We ran rev-vdW-DF2//r2SCAN+rVV10 on the etch step (*O)SiF3 + HF(g) + NH3(g) → *OH + NH3(g) + SiF4(g) (HF breaking the last Si-O back bond, with NH3 as the proton's relay; once the site has reacted with 2 HF) on a-SiO2 (4.1 F/nm²) (four-coordinate Si site, Si-F = 1.56/1.57/1.57 Å and Si-O = 1.60 Å in the initial state, 1.60 Å bond dissociates, 1.45 nm² periodic cell) (remark: not checked against measurements; a proton is already shared or passed in the adsorbed state; one patch of a glass that a learned potential made; one site of one small amorphous model; the surface is metastable, as it has a lower form) and found that its E_coads (both molecules before reaction, negative when bound) is -1.45 eV.